First-principles data

Q: What does PBEsol give for Cs2KGaF6 (space group Fm-3m) (+3% uniaxial strain along [001])?
A: The energy relative to the unstrained structure is 2.356 meV per atom and the uniaxial stress (tension positive) is 1.607 GPa.